Br2Ge2I5La6 (C2/m) by r2SCAN+rVV10 => current spin polarisation (positive for majority spin) 0.0 %, r.m.s. velocity on the Fermi surface 3.54 10⁵ m/s, minimum plasma frequency over all directions 0.61 eV, resistivity × mean free path (ρλ) 62.5 10⁻¹⁶ Ω m², resistivity times electron mean free path along the axis where the product is smallest 24.2 10⁻¹⁶ Ω m², resistivity–mean free path product along the least favorable axis 361.4 10⁻¹⁶ Ω m²
BiNi3S2 (I4/mmm) by r²SCAN => current spin polarisation (positive for majority spin) 26 %, minimum plasma frequency over all directions 3.04 eV, largest principal value of the plasma frequency tensor 4.67 eV, resistivity × mean free path (ρλ) 14.0 10⁻¹⁶ Ω m², resistivity times electron mean free path along the axis where the product is smallest 11.8 10⁻¹⁶ Ω m², resistivity–mean free path product along the least favorable axis 22.3 10⁻¹⁶ Ω m²
Pt4Si (P4/nmm) by r²SCAN => current spin polarisation (positive for majority spin) 0.0 %, minimum plasma frequency over all directions 4.40 eV, largest principal value of the plasma frequency tensor 5.69 eV, resistivity × mean free path (ρλ) 11.7 10⁻¹⁶ Ω m², resistivity times electron mean free path along the axis where the product is smallest 10.0 10⁻¹⁶ Ω m², resistivity–mean free path product along the least favorable axis 17.3 10⁻¹⁶ Ω m²
K4MgGa5 (Imm2) by r²SCAN => current spin polarisation (positive for majority spin) 0.0 %, minimum plasma frequency over all directions 1.00 eV, largest principal value of the plasma frequency tensor 1.93 eV, resistivity × mean free path (ρλ) 62.3 10⁻¹⁶ Ω m², resistivity times electron mean free path along the axis where the product is smallest 34.8 10⁻¹⁶ Ω m², resistivity–mean free path product along the least favorable axis 124.1 10⁻¹⁶ Ω m²
B2MnMo2 (P4/mbm) by r²SCAN => current spin polarisation (positive for majority spin) 0.0 %, minimum plasma frequency over all directions 3.10 eV, largest principal value of the plasma frequency tensor 3.30 eV, resistivity × mean free path (ρλ) 19.0 10⁻¹⁶ Ω m², resistivity times electron mean free path along the axis where the product is smallest 17.9 10⁻¹⁶ Ω m², resistivity–mean free path product along the least favorable axis 19.5 10⁻¹⁶ Ω m²
Cl2NZr2 (R-3m) by r²SCAN => current spin polarisation (positive for majority spin) 0.0 %, largest principal value of the plasma frequency tensor 5.27 eV, resistivity × mean free path (ρλ) 20.3 10⁻¹⁶ Ω m², resistivity times electron mean free path along the axis where the product is smallest 13.6 10⁻¹⁶ Ω m², r.m.s. velocity on the Fermi surface 7.59 10⁵ m/s, r2SCAN mean in-plane plasma frequency ωp,∥ 5.27 eV
CaMgPd (Pnma) by r²SCAN => current spin polarisation (positive for majority spin) 0.0 %, largest plasma frequency divided by the smallest 1.15
RuSiY (Pnma) by r²SCAN => current spin polarisation (positive for majority spin) 0.0 %, minimum plasma frequency over all directions 2.02 eV, largest principal value of the plasma frequency tensor 3.81 eV, resistivity × mean free path (ρλ) 16.9 10⁻¹⁶ Ω m², resistivity times electron mean free path along the axis where the product is smallest 11.4 10⁻¹⁶ Ω m², resistivity–mean free path product along the least favorable axis 30.6 10⁻¹⁶ Ω m²
YPtIn (P-62m) by r²SCAN => current spin polarisation (positive for majority spin) 0.0 %, minimum plasma frequency over all directions 3.15 eV, largest principal value of the plasma frequency tensor 5.01 eV, resistivity × mean free path (ρλ) 15.4 10⁻¹⁶ Ω m², resistivity times electron mean free path along the axis where the product is smallest 9.4 10⁻¹⁶ Ω m², resistivity–mean free path product along the least favorable axis 22.6 10⁻¹⁶ Ω m²
NaO4Pt3 (Pm-3n) by r²SCAN => current spin polarisation (positive for majority spin) 0.0 %, minimum plasma frequency over all directions 4.22 eV, largest principal value of the plasma frequency tensor 4.22 eV, resistivity × mean free path (ρλ) 22.4 10⁻¹⁶ Ω m², resistivity times electron mean free path along the axis where the product is smallest 22.4 10⁻¹⁶ Ω m², resistivity–mean free path product along the least favorable axis 22.4 10⁻¹⁶ Ω m²
Hf10In3Sb3 (P-62m) by r²SCAN => current spin polarisation (positive for majority spin) 0.0 %, minimum plasma frequency over all directions 1.89 eV, largest principal value of the plasma frequency tensor 3.06 eV, resistivity × mean free path (ρλ) 31.5 10⁻¹⁶ Ω m², resistivity times electron mean free path along the axis where the product is smallest 19.6 10⁻¹⁶ Ω m², resistivity–mean free path product along the least favorable axis 45.1 10⁻¹⁶ Ω m²
Ag4Al8Cu (I4mm) by r2SCAN+rVV10 => current spin polarisation (positive for majority spin) 0.0 %, r.m.s. velocity on the Fermi surface 9.25 10⁵ m/s, minimum plasma frequency over all directions 4.44 eV, resistivity × mean free path (ρλ) 11.1 10⁻¹⁶ Ω m², resistivity times electron mean free path along the axis where the product is smallest 8.9 10⁻¹⁶ Ω m², resistivity–mean free path product along the least favorable axis 21.8 10⁻¹⁶ Ω m²
Nb5Te4 (I4/m) by r²SCAN => current spin polarisation (positive for majority spin) 0.0 %, minimum plasma frequency over all directions 2.53 eV, largest principal value of the plasma frequency tensor 3.21 eV, resistivity × mean free path (ρλ) 24.0 10⁻¹⁶ Ω m², resistivity times electron mean free path along the axis where the product is smallest 16.4 10⁻¹⁶ Ω m², resistivity–mean free path product along the least favorable axis 31.2 10⁻¹⁶ Ω m²
B2CoLuRh2 (Cmmm) by r2SCAN+rVV10 => current spin polarisation (positive for majority spin) 0.0 %, r.m.s. velocity on the Fermi surface 4.58 10⁵ m/s, minimum plasma frequency over all directions 2.69 eV, resistivity × mean free path (ρλ) 13.8 10⁻¹⁶ Ω m², resistivity times electron mean free path along the axis where the product is smallest 7.0 10⁻¹⁶ Ω m², resistivity–mean free path product along the least favorable axis 29.5 10⁻¹⁶ Ω m²
Cd4ScZr3 (I4/mmm) by r²SCAN => current spin polarisation (positive for majority spin) 0.0 %, minimum plasma frequency over all directions 1.37 eV, largest principal value of the plasma frequency tensor 2.02 eV, resistivity × mean free path (ρλ) 42.4 10⁻¹⁶ Ω m², resistivity times electron mean free path along the axis where the product is smallest 35.2 10⁻¹⁶ Ω m², resistivity–mean free path product along the least favorable axis 71.8 10⁻¹⁶ Ω m²
BIrLa (P21/c) by PBE => current spin polarisation (positive for majority spin) 0.0 %